Compound & Symmetry & Theory & Mass per unit volume [g/cm3] & ⟨dNN⟩ [Å] & a [Å] & Si-site bond length averaged over the 8 nearest neighbours [Å] \\
\hline
PdYLiSi & No. 216 & r²SCAN & 5.751 & 2.785 & 6.432 & 2.785 \\